[RPBE//r2SCAN+rVV10] diamond(111) covered with H, neutral Al atom on C's site, cell cross-section 0.88 nm² parallel to the surface (remark: r2SCAN+rVV10 missed its lab check): 8th-to-top-layer segregation energy (negative if favourable) = -3.24 eV, segregation energy E(L2) − E(L8) = -1.46 eV, segregation energy from the eighth atomic layer to the third atomic layer (negative if favourable) = -0.98 eV, energy of segregation from the 8th to the 4th atomic layer (negative when favoured) = -0.10 eV, segregation energy from layer 8 to the surface layer, with the site's H released as ½ H2 gas (negative if favorable) = -1.34 eV
[RPBE//r2SCAN+rVV10] diamond(111) covered with H, neutral Si atom on C's site, cell cross-section 0.88 nm² parallel to the surface (remark: r2SCAN+rVV10 missed its lab check): 8th-to-top-layer segregation energy (negative if favourable) = -1.57 eV, segregation energy E(L2) − E(L8) = -1.23 eV, segregation energy from the eighth atomic layer to the third atomic layer (negative if favourable) = -0.47 eV, energy of segregation from the 8th to the 4th atomic layer (negative when favoured) = -0.09 eV